BeC2 (space group P4_2/mnm) / DFT (LDA) / calculated direct gap Eg,dir: 1.550 eV
LuTlS2 (space group R-3m), keeping the LaTlS2 lattice / HSE03 / calculated direct gap Eg,dir: 2.284 eV
SrGa2O4 (space group Fd-3m), keeping the SrSc2O4 lattice / DFT (LDA) / calculated direct gap Eg,dir: 1.684 eV
CaCd2Sb2 (space group P-3m1), at p = 8 GPa / M06-HF / calculated direct gap Eg,dir: 5.808 eV